DFT results

According to MS1, CoNi5 (P4/mmm) has a density of states within about 0.2 eV of the Fermi level of 0.928 states/eV per atom, a spin polarisation near the Fermi level of -66.95 % and a largest spin moment on one atom of 1.861 μB.
According to MACE-MPA-0 (machine-learned potential), TiV2Ta3Ge3 (Amm2) has a volume of 16 Å³/atom.
According to HSE12s, Sr2TiPd3As4 (P-4m2) has a density of states within about 0.4 eV of the Fermi level of 0.312 states/eV per atom.
According to PET-OMat-S (machine-learned potential), the neutral point defect C(N) in CsNiC2N2Br (I4/mmm) (28-site supercell, all Δμ = 0 relative to the elemental phases) has a formation energy of 3.0 eV.
At the PBEsol+D3(BJ) level, the point defect B(C) in BaCF (C2/m) (site fraction 1/8) (remark: doubtful: it includes the strain energy of another functional's geometry) shows a substitution energy of 2.1 eV.
According to HISS, the (010) facet of RbSbF3Br (P-1) (20.4 Å thick) has an ionization potential of 6.9 eV.
According to r2SCAN, Tl3CdSb (P2_1/m) has a volume of 29 Å³/atom.
According to PBEsol, the neutral point defect V(Ir) in HfIrGe (Pnma) (24-site supercell, all Δμ = 0 relative to the elemental phases) has a formation energy of 2.0 eV.
At the HSE06 level, Sb substituting for Se (site 2 of 2) in Hg4S3Se (P3m1) (1 in 6) (remark: doubtful: it includes the strain energy of another functional's geometry) shows a substitution energy of 1.6 eV.
At the PBEsol level, Na3Tl2Br5 (C2/m) shows a lowest optical phonon at the zone centre (negative if imaginary) of 28.02 cm⁻¹.
According to rev-vdW-DF2, the (100) surface of CaZn2AlSi (I-4m2) (10.0 Å film) has a density of states within about 0.2 eV of the Fermi level of 0.389 states/eV per atom.
At the HSE06 level, Mg4IrPtAl2 (P-6m2) (remark: doubtful: it includes the strain energy of another functional's geometry) shows a formation energy of -0.7 eV/atom.